Relaxed structures from a DFT study of SiH2Cl2 adsorbed on Si-terminated CoSi2(111) precovered with 5.4 Co per nm²

They can include metastable forms and reference structures, such as a clean host or a free molecule. Learned potentials proposed many of the starting structures, and made any amorphous part.

A slab (Cl2Co42H2Si73), relaxed in rev-vdW-DF2 with the first 54 atoms held:
119
Lattice="11.3475 0 0 -5.6737 9.8272 0 0 0 30" pbc="T T F"
Si 0 2.184 6
Si 3.783 2.184 6
Si 7.565 2.184 6
Si -1.891 5.46 6
Si 1.891 5.46 6
Si 5.674 5.46 6
Si -3.782 8.735 6
Si 0 8.735 6
Si 3.783 8.735 6
Co 1.891 1.092 6.772
Co 5.674 1.092 6.772
Co 9.456 1.092 6.772
Co 0 4.368 6.772
Co 3.783 4.368 6.772
Co 7.565 4.368 6.772
Co -1.891 7.643 6.772
Co 1.891 7.643 6.772
Co 5.674 7.643 6.772
Si 0 0 7.544
Si 3.783 0 7.544
Si 7.565 0 7.544
Si -1.891 3.276 7.544
Si 1.891 3.276 7.544
Si 5.674 3.276 7.544
Si -3.783 6.552 7.544
Si 0 6.552 7.544
Si 3.783 6.552 7.544
Si 1.891 1.092 9.088
Si 5.674 1.092 9.088
Si 9.456 1.092 9.088
Si 0 4.368 9.088
Si 3.783 4.368 9.088
Si 7.565 4.368 9.088
Si -1.891 7.643 9.088
Si 1.891 7.643 9.088
Si 5.674 7.643 9.088
Co 0 0 9.861
Co 3.783 0 9.861
Co 7.565 0 9.861
Co -1.891 3.276 9.861
Co 1.891 3.276 9.861
Co 5.674 3.276 9.861
Co -3.783 6.552 9.861
Co 0 6.552 9.861
Co 3.783 6.552 9.861
Si 0 2.184 10.633
Si 3.783 2.184 10.633
Si 7.565 2.184 10.633
Si -1.891 5.46 10.633
Si 1.891 5.46 10.633
Si 5.674 5.46 10.633
Si -3.782 8.735 10.633
Si 0 8.735 10.633
Si 3.783 8.735 10.633
Si -1.866 3.265 12.187
Si 1.912 3.256 12.174
Si 5.698 3.266 12.193
Si -3.759 6.541 12.189
Si 0.018 6.532 12.177
Si 3.808 6.538 12.177
Si -5.646 9.822 12.171
Si -1.875 9.821 12.177
Si 1.916 9.818 12.178
Co 1.911 5.434 12.932
Co 0.01 8.724 12.929
Co 3.818 8.732 12.936
Co 0.024 2.172 12.959
Co 3.794 2.175 12.961
Co 7.593 2.174 12.952
Co -1.871 5.447 12.957
Co 5.693 5.453 12.959
Co -3.767 8.735 12.954
Si 5.699 1.088 13.731
Si 7.582 4.358 13.739
Si -1.874 7.622 13.749
Si 1.906 7.636 13.707
Si 1.911 1.088 13.771
Si 9.465 1.091 13.758
Si 0.004 4.365 13.761
Si 3.813 4.361 13.754
Si 5.695 7.621 13.757
Si 0.037 2.168 15.192
Si 3.776 2.158 15.22
Si 1.906 5.479 15.159
Si 0.042 8.706 15.18
Si 3.782 8.708 15.164
Si -3.767 8.757 15.181
Si 7.592 2.147 15.263
Si -1.842 5.459 15.27
Si 5.669 5.464 15.273
Co 5.692 1.056 16.03
Co 7.587 4.357 16.049
Co 1.907 7.635 16.016
Co 1.908 1.099 16.126
Co 9.477 1.064 16.095
Co 0.034 4.372 16.102
Co 3.782 4.357 16.076
Co -1.847 7.634 16.069
Co 5.679 7.638 16.092
Si 5.739 3.284 16.738
Si 7.573 0.031 16.814
Si 9.421 3.296 16.789
Si 7.592 6.479 16.787
Si -0.024 6.532 16.866
Si 3.847 6.512 16.85
Si 3.818 0 16.999
Si -5.653 9.816 17.139
Si 1.938 3.256 17.153
Co -0.044 2.221 17.398
Co 1.913 5.485 17.388
Co -3.745 8.649 17.372
Co 3.762 8.704 17.395
Co 3.907 2.211 17.507
Co 0.054 8.714 17.49
H 6.96 1.714 19.304
Cl 4.117 2.093 19.875
Cl 0.088 8.932 19.878
Si 5.947 1.155 20.227
H 6.217 1.305 21.677

A slab (Cl2Co42H2Si73), relaxed in rev-vdW-DF2 with the first 54 atoms held:
119
Lattice="11.3475 0 0 -5.6737 9.8272 0 0 0 30" pbc="T T F"
Si 0 2.184 6
Si 3.783 2.184 6
Si 7.565 2.184 6
Si -1.891 5.46 6
Si 1.891 5.46 6
Si 5.674 5.46 6
Si -3.782 8.735 6
Si 0 8.735 6
Si 3.783 8.735 6
Co 1.891 1.092 6.772
Co 5.674 1.092 6.772
Co 9.456 1.092 6.772
Co 0 4.368 6.772
Co 3.783 4.368 6.772
Co 7.565 4.368 6.772
Co -1.891 7.643 6.772
Co 1.891 7.643 6.772
Co 5.674 7.643 6.772
Si 0 0 7.544
Si 3.783 0 7.544
Si 7.565 0 7.544
Si -1.891 3.276 7.544
Si 1.891 3.276 7.544
Si 5.674 3.276 7.544
Si -3.783 6.552 7.544
Si 0 6.552 7.544
Si 3.783 6.552 7.544
Si 1.891 1.092 9.088
Si 5.674 1.092 9.088
Si 9.456 1.092 9.088
Si 0 4.368 9.088
Si 3.783 4.368 9.088
Si 7.565 4.368 9.088
Si -1.891 7.643 9.088
Si 1.891 7.643 9.088
Si 5.674 7.643 9.088
Co 0 0 9.861
Co 3.783 0 9.861
Co 7.565 0 9.861
Co -1.891 3.276 9.861
Co 1.891 3.276 9.861
Co 5.674 3.276 9.861
Co -3.783 6.552 9.861
Co 0 6.552 9.861
Co 3.783 6.552 9.861
Si 0 2.184 10.633
Si 3.783 2.184 10.633
Si 7.565 2.184 10.633
Si -1.891 5.46 10.633
Si 1.891 5.46 10.633
Si 5.674 5.46 10.633
Si -3.782 8.735 10.633
Si 0 8.735 10.633
Si 3.783 8.735 10.633
Si -1.865 3.262 12.195
Si 1.915 3.251 12.173
Si 5.694 3.262 12.194
Si -3.759 6.538 12.19
Si 0.021 6.533 12.176
Si 3.809 6.534 12.175
Si -5.639 9.819 12.169
Si -1.876 9.818 12.17
Si 1.916 9.821 12.173
Co 1.912 5.422 12.937
Co 0.006 8.733 12.927
Co 3.821 8.734 12.927
Co 0.031 2.167 12.961
Co 3.793 2.165 12.96
Co 7.586 2.174 12.96
Co -1.872 5.45 12.961
Co 5.695 5.449 12.961
Co -3.76 8.73 12.961
Si 5.696 1.086 13.748
Si 9.468 1.087 13.748
Si 7.582 4.361 13.734
Si 1.909 7.634 13.683
Si 1.909 1.083 13.779
Si 0.005 4.361 13.757
Si 3.812 4.36 13.757
Si -1.869 7.622 13.754
Si 5.69 7.622 13.754
Si 0.058 2.153 15.2
Si 3.767 2.155 15.2
Si 1.913 5.483 15.179
Si 0.035 8.697 15.169
Si 3.789 8.693 15.168
Si -3.765 8.756 15.187
Si 7.587 2.149 15.265
Si -1.843 5.468 15.277
Si 5.67 5.468 15.279
Co 7.589 4.353 16.044
Co 1.915 7.627 15.968
Co 5.683 1.042 16.071
Co 9.493 1.037 16.072
Co 0.04 4.369 16.081
Co 3.787 4.371 16.082
Co -1.841 7.654 16.084
Co 5.667 7.655 16.086
Co 1.913 1.073 16.154
Si 7.586 0.08 16.788
Si 5.742 3.292 16.768
Si 9.429 3.29 16.766
Si 0.005 6.534 16.817
Si 3.82 6.535 16.82
Si 7.584 6.484 16.78
Si 1.912 3.247 17.142
Si -1.811 9.78 17.244
Si 5.646 9.782 17.237
Co -0.062 2.203 17.403
Co 3.884 2.2 17.401
Co -3.757 8.654 17.372
Co 1.912 5.447 17.488
Co 0.161 8.695 17.514
Co 3.671 8.702 17.515
Si 1.909 8.368 18.93
H 0.033 8.298 18.984
H 3.771 8.261 18.976
Cl 1.907 6.267 19.64
Cl 1.919 9.448 20.714

A slab (Cl2Co42H2Si73), relaxed in rev-vdW-DF2 with the first 54 atoms held:
119
Lattice="11.3475 0 0 -5.6737 9.8272 0 0 0 30" pbc="T T F"
Si 0 2.184 6
Si 3.783 2.184 6
Si 7.565 2.184 6
Si -1.891 5.46 6
Si 1.891 5.46 6
Si 5.674 5.46 6
Si -3.782 8.735 6
Si 0 8.735 6
Si 3.783 8.735 6
Co 1.891 1.092 6.772
Co 5.674 1.092 6.772
Co 9.456 1.092 6.772
Co 0 4.368 6.772
Co 3.783 4.368 6.772
Co 7.565 4.368 6.772
Co -1.891 7.643 6.772
Co 1.891 7.643 6.772
Co 5.674 7.643 6.772
Si 0 0 7.544
Si 3.783 0 7.544
Si 7.565 0 7.544
Si -1.891 3.276 7.544
Si 1.891 3.276 7.544
Si 5.674 3.276 7.544
Si -3.783 6.552 7.544
Si 0 6.552 7.544
Si 3.783 6.552 7.544
Si 1.891 1.092 9.088
Si 5.674 1.092 9.088
Si 9.456 1.092 9.088
Si 0 4.368 9.088
Si 3.783 4.368 9.088
Si 7.565 4.368 9.088
Si -1.891 7.643 9.088
Si 1.891 7.643 9.088
Si 5.674 7.643 9.088
Co 0 0 9.861
Co 3.783 0 9.861
Co 7.565 0 9.861
Co -1.891 3.276 9.861
Co 1.891 3.276 9.861
Co 5.674 3.276 9.861
Co -3.783 6.552 9.861
Co 0 6.552 9.861
Co 3.783 6.552 9.861
Si 0 2.184 10.633
Si 3.783 2.184 10.633
Si 7.565 2.184 10.633
Si -1.891 5.46 10.633
Si 1.891 5.46 10.633
Si 5.674 5.46 10.633
Si -3.782 8.735 10.633
Si 0 8.735 10.633
Si 3.783 8.735 10.633
Si -1.87 3.263 12.188
Si 1.912 3.255 12.173
Si 5.695 3.264 12.189
Si -3.761 6.539 12.189
Si 0.02 6.536 12.181
Si 3.81 6.537 12.179
Si -5.643 9.819 12.169
Si -1.876 9.817 12.175
Si 1.916 9.82 12.179
Co 1.915 5.432 12.937
Co 0.009 8.733 12.936
Co 3.821 8.734 12.93
Co 0.024 2.167 12.956
Co 3.796 2.169 12.953
Co 7.584 2.173 12.959
Co -1.873 5.448 12.955
Co 5.694 5.449 12.959
Co -3.765 8.731 12.956
Si 0.006 4.363 13.749
Si 7.582 4.358 13.739
Si -1.873 7.623 13.75
Si 1.908 7.634 13.701
Si 1.908 1.082 13.768
Si 5.701 1.089 13.753
Si 9.461 1.093 13.757
Si 3.812 4.362 13.754
Si 5.695 7.618 13.757
Si 0.041 2.156 15.187
Si 3.771 2.157 15.183
Si 1.912 5.476 15.185
Si 0.042 8.712 15.186
Si 3.786 8.714 15.153
Si -3.768 8.752 15.187
Si 7.582 2.145 15.272
Si -1.849 5.461 15.265
Si 5.668 5.461 15.273
Co 1.917 7.633 16.002
Co 1.905 1.078 16.128
Co 5.693 1.054 16.078
Co 9.468 1.067 16.091
Co 0.041 4.366 16.073
Co 3.78 4.369 16.08
Co 7.585 4.356 16.05
Co -1.853 7.643 16.073
Co 5.68 7.632 16.092
Si 7.575 0.035 16.848
Si 5.746 3.294 16.786
Si 9.422 3.302 16.791
Si 0.001 6.529 16.775
Si 3.836 6.509 16.843
Si 7.591 6.475 16.789
Si 1.911 3.279 17.107
Si -5.653 9.817 17.116
Si -1.854 9.804 17.105
Co -0.052 2.223 17.391
Co 3.873 2.21 17.381
Co -3.754 8.638 17.39
Co 3.766 8.702 17.377
Co 1.909 5.499 17.493
Co 0.07 8.691 17.491
H -1.048 5.922 19.524
Cl 1.841 5.646 19.884
Cl 0.139 8.571 19.883
Si 0.019 6.543 20.341
H -0.142 6.449 21.813

A slab (Cl2Co42H2Si73), relaxed in rev-vdW-DF2 with the first 54 atoms held:
119
Lattice="11.3475 0 0 -5.6737 9.8272 0 0 0 30" pbc="T T F"
Si 0 2.184 6
Si 3.783 2.184 6
Si 7.565 2.184 6
Si -1.891 5.46 6
Si 1.891 5.46 6
Si 5.674 5.46 6
Si -3.782 8.735 6
Si 0 8.735 6
Si 3.783 8.735 6
Co 1.891 1.092 6.772
Co 5.674 1.092 6.772
Co 9.456 1.092 6.772
Co 0 4.368 6.772
Co 3.783 4.368 6.772
Co 7.565 4.368 6.772
Co -1.891 7.643 6.772
Co 1.891 7.643 6.772
Co 5.674 7.643 6.772
Si 0 0 7.544
Si 3.783 0 7.544
Si 7.565 0 7.544
Si -1.891 3.276 7.544
Si 1.891 3.276 7.544
Si 5.674 3.276 7.544
Si -3.783 6.552 7.544
Si 0 6.552 7.544
Si 3.783 6.552 7.544
Si 1.891 1.092 9.088
Si 5.674 1.092 9.088
Si 9.456 1.092 9.088
Si 0 4.368 9.088
Si 3.783 4.368 9.088
Si 7.565 4.368 9.088
Si -1.891 7.643 9.088
Si 1.891 7.643 9.088
Si 5.674 7.643 9.088
Co 0 0 9.861
Co 3.783 0 9.861
Co 7.565 0 9.861
Co -1.891 3.276 9.861
Co 1.891 3.276 9.861
Co 5.674 3.276 9.861
Co -3.783 6.552 9.861
Co 0 6.552 9.861
Co 3.783 6.552 9.861
Si 0 2.184 10.633
Si 3.783 2.184 10.633
Si 7.565 2.184 10.633
Si -1.891 5.46 10.633
Si 1.891 5.46 10.633
Si 5.674 5.46 10.633
Si -3.782 8.735 10.633
Si 0 8.735 10.633
Si 3.783 8.735 10.633
Si -1.866 3.256 12.187
Si 1.909 3.255 12.176
Si 5.699 3.261 12.194
Si -3.759 6.535 12.192
Si 0.021 6.527 12.176
Si 3.81 6.537 12.18
Si -5.648 9.822 12.176
Si -1.875 9.815 12.173
Si 1.925 9.819 12.175
Co 1.914 5.433 12.936
Co 0.025 8.723 12.918
Co 3.819 8.729 12.942
Co 0.021 2.171 12.959
Co 3.791 2.173 12.958
Co 7.595 2.172 12.958
Co -1.869 5.433 12.95
Co 5.693 5.45 12.959
Co -3.774 8.73 12.957
Si 5.7 1.081 13.724
Si 3.815 4.357 13.749
Si 7.58 4.356 13.741
Si -1.872 7.624 13.711
Si 1.91 7.634 13.716
Si 1.907 1.08 13.766
Si 9.467 1.087 13.769
Si 0.009 4.362 13.763
Si 5.698 7.622 13.762
Si 3.79 2.146 15.21
Si 0.029 2.175 15.195
Si 1.911 5.474 15.162
Si -3.759 8.745 15.217
Si 0.052 8.702 15.171
Si 3.776 8.712 15.173
Si 7.599 2.133 15.275
Si -1.844 5.444 15.263
Si 5.673 5.461 15.277
Co 5.702 1.038 16.019
Co -1.852 7.627 15.992
Co 1.903 7.634 16.034
Co 1.897 1.08 16.105
Co 9.469 1.054 16.116
Co 3.79 4.348 16.07
Co 0.034 4.373 16.105
Co 7.585 4.351 16.05
Co 5.696 7.648 16.093
Si 5.733 3.271 16.733
Si 9.423 3.292 16.793
Si 3.851 6.509 16.834
Si 7.593 6.489 16.757
Si -0.016 6.552 16.844
Si 7.557 0.027 16.919
Si -1.866 9.812 16.858
Si 1.921 3.246 17.165
Si -5.618 9.786 17.185
Co -0.043 2.191 17.399
Co 1.923 5.465 17.387
Co 3.781 8.7 17.401
Co 3.877 2.216 17.492
Co -3.719 8.622 17.521
Co 0.005 8.731 17.549
H 0.02 7.773 18.733
Si -0.831 9.357 19.458
Cl 4.366 1.675 19.676
Cl -2.884 8.573 19.705
H -0.33 9.131 20.845

A slab (Cl2Co42H2Si73), relaxed in rev-vdW-DF2 with the first 54 atoms held:
119
Lattice="11.3475 0 0 -5.6737 9.8272 0 0 0 30" pbc="T T F"
Si 0 2.184 6
Si 3.783 2.184 6
Si 7.565 2.184 6
Si -1.891 5.46 6
Si 1.891 5.46 6
Si 5.674 5.46 6
Si -3.782 8.735 6
Si 0 8.735 6
Si 3.783 8.735 6
Co 1.891 1.092 6.772
Co 5.674 1.092 6.772
Co 9.456 1.092 6.772
Co 0 4.368 6.772
Co 3.783 4.368 6.772
Co 7.565 4.368 6.772
Co -1.891 7.643 6.772
Co 1.891 7.643 6.772
Co 5.674 7.643 6.772
Si 0 0 7.544
Si 3.783 0 7.544
Si 7.565 0 7.544
Si -1.891 3.276 7.544
Si 1.891 3.276 7.544
Si 5.674 3.276 7.544
Si -3.783 6.552 7.544
Si 0 6.552 7.544
Si 3.783 6.552 7.544
Si 1.891 1.092 9.088
Si 5.674 1.092 9.088
Si 9.456 1.092 9.088
Si 0 4.368 9.088
Si 3.783 4.368 9.088
Si 7.565 4.368 9.088
Si -1.891 7.643 9.088
Si 1.891 7.643 9.088
Si 5.674 7.643 9.088
Co 0 0 9.861
Co 3.783 0 9.861
Co 7.565 0 9.861
Co -1.891 3.276 9.861
Co 1.891 3.276 9.861
Co 5.674 3.276 9.861
Co -3.783 6.552 9.861
Co 0 6.552 9.861
Co 3.783 6.552 9.861
Si 0 2.184 10.633
Si 3.783 2.184 10.633
Si 7.565 2.184 10.633
Si -1.891 5.46 10.633
Si 1.891 5.46 10.633
Si 5.674 5.46 10.633
Si -3.782 8.735 10.633
Si 0 8.735 10.633
Si 3.783 8.735 10.633
Si -1.869 3.261 12.187
Si 1.911 3.254 12.172
Si 5.693 3.26 12.188
Si -3.761 6.537 12.193
Si 0.02 6.537 12.176
Si 3.805 6.537 12.177
Si -5.644 9.818 12.176
Si -1.879 9.818 12.176
Si 1.913 9.82 12.175
Co 1.91 5.431 12.936
Co 0.011 8.732 12.928
Co 3.811 8.733 12.929
Co 0.026 2.169 12.959
Co 3.793 2.168 12.959
Co 7.584 2.17 12.955
Co -1.866 5.446 12.955
Co 5.687 5.445 12.955
Co -3.764 8.73 12.967
Si 7.582 4.359 13.729
Si -1.876 7.623 13.747
Si 1.907 7.632 13.706
Si 5.693 7.622 13.746
Si 1.908 1.077 13.776
Si 5.7 1.09 13.755
Si 9.462 1.091 13.757
Si 0.006 4.361 13.76
Si 3.81 4.36 13.759
Si 0.043 2.159 15.19
Si 3.775 2.159 15.191
Si 1.911 5.477 15.168
Si 0.049 8.713 15.157
Si 3.769 8.711 15.158
Si -3.763 8.753 15.229
Si 7.586 2.144 15.266
Si -1.842 5.46 15.266
Si 5.665 5.461 15.268
Co 7.587 4.355 16.033
Co 1.911 7.629 16.017
Co 1.91 1.067 16.136
Co 5.702 1.066 16.086
Co 9.47 1.063 16.09
Co 0.038 4.368 16.097
Co 3.786 4.367 16.094
Co -1.854 7.646 16.064
Co 5.677 7.651 16.063
Si 7.582 6.491 16.721
Si 5.752 3.3 16.783
Si 9.418 3.3 16.788
Si 3.851 6.517 16.848
Si 7.584 0.037 16.852
Si -0.031 6.515 16.86
Si 1.913 3.263 17.139
Si -5.633 9.799 17.119
Si -1.887 9.8 17.099
Co -0.058 2.205 17.389
Co 3.883 2.204 17.39
Co 1.913 5.493 17.409
Co 0.049 8.705 17.389
Co 3.776 8.706 17.394
Co -3.76 8.601 17.524
H -2.46 5.919 19.462
Cl -3.704 8.511 19.901
Cl 6.047 5.533 20.019
Si -3.512 6.47 20.349
H -3.199 6.415 21.797
